Computed values

According to PBE+U, NaCrVO₄ (Pnma) has a net moment of 0.6 μB/atom.

According to PET-MAD-S 1.6 (machine-learned potential), SrZn2N2 (P2/m) (+0.8% uniaxial strain along [100]) has a volume of 15 Å³/atom.

According to WC, Ta₃NiSi₄ (Pm) (remark: doubtful: the average over energy may be far from the value at the Fermi level itself, and can even change the other way) has a density of states within about 0.2 eV of the Fermi level of 0.438 states/eV per atom.

According to MEAM (force field), Pt2Mo-type VNi₂ (Immm) (+1.5% uniaxial strain along [100]) has an energy relative to the unstrained cell of 1.581 meV/atom and a uniaxial stress, positive in tension of 2.757 GPa.

At the GGA-PBEsol level, half-Heusler TiPtGe (F4̄3m) shows a static permittivity of 24.

According to GGA-PBEsol, Ca₂ScSbO₆ (I4/m) has a volume of 12 Å³/atom.

At the MACE-MPA-0 (machine-learned potential) level, Ru₃PtPdSi₅ (P4mm) shows a volume of 13 Å³/atom.

At the GGA-PBE level, a sheet of LuTaS2Se2 shows a work function of 5.7 eV.